Calculated properties

We ran PBEsol on CdCu<sub>2</sub>Se<sub>4</sub>Si [I-4, no. 82] (uniaxial strain ∥ [001]: +1%) and found that its electron effective mass is 0.06 electron masses.
When TiC3O8 [C2] is calculated with r²SCAN (remark: doubtful), the electron effective mass is 2.73 electron masses.
When spinel GeMg<sub>2</sub>O<sub>4</sub> (+1% (110) biaxial strain) is calculated with PBEsol, the electron effective mass is 0.31 electron masses.
We ran PBE on Ga<sub>5</sub>InN<sub>6</sub> [P3m1, no. 156] and found that its electron effective mass is 0.12 electron masses.
We ran PBEsol on MnNaO<sub>2</sub> [P2/c, no. 13] and found that its electron effective mass is 1.65 electron masses.
We ran PBE on Ba<sub>2</sub>GaO<sub>6</sub>Ta [P4/mmm, no. 123] (remark: doubtful) and found that its electron effective mass is 0.44 electron masses.
We ran PBE+D3 on As<sub>4</sub>Cl<sub>3</sub>P<sub>3</sub> [Pc, no. 7] (+1.5% (001) biaxial strain) and found that its electron effective mass is 0.51 electron masses.
When Sr2PbSnO6 [Fm-3m] is calculated with mBJ, the electron effective mass is 0.17 electron masses.
We ran PBE on As<sub>5</sub>O<sub>9</sub>Rb<sub>3</sub> [P31m, no. 157] and found that its electron effective mass is 0.64 electron masses.
We ran revTPSS on Mg<sub>5</sub>S<sub>4</sub>Se<sub>4</sub>Zn<sub>3</sub> [Cm, no. 8] (at the lattice parameters of Cd<sub>5</sub>Zn<sub>3</sub>S<sub>4</sub>Se<sub>4</sub>) and found that its electron effective mass is 0.19 electron masses.
We ran LDA on ordered In<sub>0.75</sub>Al<sub>0.25</sub>N [Pm, no. 6] (uniaxial strain ∥ [100]: +1%) and found that its electron effective mass is 0.07 electron masses.
When RuO4 [C2/c] (at 8 GPa) is calculated with r2SCAN+D3(BJ), the electron effective mass is 1.86 electron masses.
When ordered GeSe<sub>0.5</sub>Te<sub>0.5</sub> [Cm, no. 8] is calculated with PBEsol (remark: doubtful), the electron effective mass is 0.19 electron masses.
When ordered In<sub>0.25</sub>Ga<sub>0.75</sub>P [P3m1, no. 156] (at the lattice parameters of InGa<sub>3</sub>As<sub>4</sub>) is calculated with PBEsol, the electron effective mass is 0.04 electron masses.
We ran LDA on AlGaN<sub>3</sub>Sc [P3m1, no. 156] and found that its electron effective mass is 0.29 electron masses.
When Mg<sub>2</sub>PbSeTe<sub>2</sub> [Imm2, no. 44] (uniaxial strain ∥ [010]: +2%) is calculated with BLYP+D3 (remark: doubtful), the electron effective mass is 0.37 electron masses.